Formula; Symmetry; Method; Electronic density of states near the Fermi level (within about 0.4 eV) [states/eV per atom]
tetragonal Pd6MoMg; P4/mmm, #123; HISS; 0.238